Calculated properties

1. C₁₆H₁₅NO₄ in P1̄, triclinic: r2SCAN+rVV10 N-site V_zz -7.64 ×10²¹ V/m², quadrupole asymmetry parameter for nitrogen 0.08, N NQCC (absolute value) 3.78 MHz, highest pure quadrupole resonance frequency of nitrogen 2.91 MHz
2. LaScZn4 in P6/mmm: r²SCAN Drude plasma energy ħΩ_p 3.64 eV, root mean square (RMS) electron velocity on the Fermi surface 4.17 ×10⁵ m/s, ρ_0 × λ 16.6 ×10⁻¹⁶ Ω m², minimum plasma frequency 3.18 eV, maximum Drude plasma frequency 3.85 eV, resistivity–mean free path product along the best axis 15.7 ×10⁻¹⁶ Ω m²
3. RbCdMnCl₅ in C2/c, monoclinic: r2SCAN+U+rVV10 chlorine 3p occupation number per atom 5.7, occupied Cl 3p band center relative to the valence band maximum -1.74 eV
4. Y₄RuAl₁₂ in Im3̄m, cubic: r²SCAN modulus of elasticity in shear 59.2 GPa, E-modulus 146 GPa, Poisson's ratio ν 0.23, ρ_calc 4.05 g/cm³, modulus of hydrostatic compression 90.0 GPa, universal anisotropic index 0.00
5. chromium niobate in C2/m, monoclinic: r2SCAN+U shifted to the HSE06 gap absorption threshold for vertical transitions at α = 1 μm⁻¹ 4.40 eV, calculated absorption onset relative to the band gap 0.12 eV, absorption threshold for vertical transitions at α = 10 μm⁻¹ 4.79 eV, coefficient of direct absorption for 589 nm light 0.00 per μm, ideal solar conversion efficiency of a 0.5 micron thick PV cell without phonon-assisted absorption 0.0 %
6. In₃SbS₂ in Pmn2₁, orthorhombic: HSE06 calculated band gap with SOC 0.00 eV
7. Mg2PdCu in P4/mmm: r²SCAN palladium 4d occupation number per atom 9.7, normalized first moment of the occupied Pd 4d projected density of states about E_F -3.24 eV, copper 3d occupation number per atom 9.9, normalized first moment of the occupied Cu 3d projected density of states about E_F -3.09 eV
8. Yb2BeSi3 in Fmmm: r²SCAN unscreened free-carrier plasma energy ħω_p 3.42 eV, minimum unscreened plasma energy over polarizations 2.98 eV, lowest bulk plasmon energy 15.45 eV, percentage of solar radiation absorbed by an opaque slab 51 %, luminous transmittance of a 10 nm thick film 31 %, width of the hyperbolic frequency range 0.00 eV
9. Y₃Pd₂Au in P2₁/m, monoclinic: r²SCAN heat of formation -0.94 eV atom⁻¹
10. Mg₂HfSn in P4/mmm, tetragonal: r²SCAN DOS(E_F) 0.41 per eV per atom
11. NaCeIn₂Br₆ in R3, rhombohedral: HSE06 maximum absolute site-projected moment within Ce spheres 0.99 μB
12. La₄GaGe₃ in Pmm2, orthorhombic: r²SCAN Ga-site V_zz -5.83 ×10²¹ V/m², quadrupole asymmetry parameter for gallium 0.91, Ga NQCC (absolute value) 24.1 MHz, highest pure quadrupole resonance frequency of gallium 13.6 MHz